NiSn(BO3)2 [R-3], (0001) surface by r²SCAN+U -> surface energy 1.16 J/m2
tetragonal Be3SiAs2Te2 [P-4m2, No. 115] by r2SCAN -> formation energy -0.36 eV/atom
monoclinic RuSb2Te [P21/c, No. 14] by r2SCAN -> volume 25.4 Å³/atom
tetragonal Ca3Ta2O8 [I41/a, No. 88] by r2SCAN -> formation energy -3.31 eV/atom
monoclinic Pb2S5 [C2, No. 5], temperature: 300, bands: hse06, carriers: holes, doping: 19 by perturbation theory (r²SCAN) -> electronic permittivity, as AMSET was given it 8.9
hexagonal AlSi2C2N [P63mc, No. 186], (10-10)-oriented surface by r2SCAN -> ionization energy 4.91 eV
orthorhombic Hg2CdSeS2 [Cmc21, No. 36] by r²SCAN+rVV10 -> shear modulus 14 GPa, Young's modulus 38 GPa
Au2Zn3 [Cmcm] by r²SCAN+rVV10 -> spin polarisation of the current, negative for the minority spin 0.00 %, root-mean-square Fermi velocity 12.29 10⁵ m/s, lowest plasma frequency of any direction 6.29 eV, resistivity times mean free path 11.2 10⁻¹⁶ Ω m², resistivity times mean free path, along the best axis 8.8 10⁻¹⁶ Ω m², resistivity times mean free path, along the worst axis 15.1 10⁻¹⁶ Ω m²
B20 MnSi [P213] by Meep, on r²SCAN -> contrast of the mask's dense lines 97.1 %, mask's difference in best focus between two pitches 5.8 nm
ScPtAl2 [Cmcm] by r2SCAN -> net magnetic moment 0.00 μB/atom
trigonal CsAg3S2 [P-3m1, No. 164], temperature: 300 by r2SCAN -> lattice thermal conductivity in its best direction at 300 K by the Boltzmann equation in r2SCAN 0.93 W/(m K), mean lattice thermal conductivity with one isotope of each element at 300 K by the Boltzmann equation in r2SCAN 0.74 W/(m K), share of the heat-carrying phonons' scattering that is by four-phonon collisions at 300 K by the Boltzmann equation in r2SCAN 20.4 %, free path beyond which half of the heat is carried at 300 K by the Boltzmann equation in r2SCAN 6.1 nm, lattice thermal conductivity along a at 300 K by the Boltzmann equation in r2SCAN 0.93 W/(m K), lattice thermal conductivity along b at 300 K by the Boltzmann equation in r2SCAN 0.93 W/(m K)
β-Ti3Au [Pm-3n] by r2SCAN -> computed band gap 0.00 eV; vs lab value: band gap = 0 eV (A15, a metal, no gap)
tetragonal Ca3SnTe4 [P4/mmm, No. 123] by HSE06 -> computed band gap 0.97 eV
NiGeO3 [Pnma] by r²SCAN+U -> largest atomic moment 1.70 μB, magnetisation 0.00 T, lead of parallel spins over the best other order -5 meV per magnetic atom
tetragonal PrIr2Si2 [P4/nmm, No. 129] by r2SCAN (remark: 4f levels left out) -> computed band gap 0.00 eV
orthorhombic TeOBr2 [Imm2, No. 44] by HSE06+D3 -> formation energy -0.42 eV/atom